Simulation summary

HfTiNbPd [Cmm2] by optPBE-vdW => density of states within about 0.4 eV of the Fermi energy 1.008 states/eV per atom
ZrPtGa2 [Cmcm] by WC => density of states within about 0.4 eV of the Fermi energy 0.422 states/eV per atom
Rh2PdAuNi4Ge4 [I4mm] by HSEsol => density of states within about 0.4 eV of the Fermi energy 0.175 states/eV per atom
AgAl [Pmma] by HSE06 => density of states within about 0.4 eV of the Fermi energy 0.170 states/eV per atom
PbSi2Ge3 [P3m1], in the unit cell of SnSi2Ge3 by r2SCAN => density of states within about 0.4 eV of the Fermi energy 0.167 states/eV per atom
BaNiSi [P4/nmm] by HSE06 => density of states within about 0.4 eV of the Fermi energy 0.559 states/eV per atom
Hf2ZrAu3Ag3Zn3 [Imm2] by r2SCAN => density of states within about 0.4 eV of the Fermi energy 0.372 states/eV per atom, largest normal-mode wavenumber at the simulation cell's Brillouin-zone center 187.2 cm⁻¹, mixing energy relative to HfAuAgZn and ZrAuAgZn in the F-43m structure -0.358 meV atom⁻¹
MgInGa4Se8 [F-43m] by PBEsol => density of states within about 0.4 eV of the Fermi energy 0.194 states/eV per atom, modulus of rigidity (Hill average) 12.83 GPa, E_VRH 35.98 GPa, stiffness matrix element C11 65.18 GPa, stiffness matrix element C12 58.92 GPa, stiffness matrix element C44 29.44 GPa
Ag3Y6Al2In [Immm] by PBEsol => density of states within about 0.4 eV of the Fermi energy 0.807 states/eV per atom, modulus of rigidity (Hill average) 30.55 GPa, E_VRH 80.22 GPa, ν (Hill average) 0.313, v_L (polycrystal) 4.329 km s⁻¹, v_t (polycrystal) 2.260 km s⁻¹
Au2SnSb2 [C2/m] by optPBE-vdW => density of states within about 0.4 eV of the Fermi energy 0.489 states/eV per atom
ScMnFe4 [F-43m] by PBEsol => density of states within about 0.4 eV of the Fermi energy 1.039 states/eV per atom, spin polarization around the Fermi energy 29.26 %, modulus of rigidity (Hill average) 84.72 GPa, E_VRH 218.6 GPa, stiffness matrix element C11 266.8 GPa, stiffness matrix element C12 127.0 GPa
Zn2Ga2Sn2Sb5P [C2] by r2SCAN => density of states within about 0.4 eV of the Fermi energy 0.078 states/eV per atom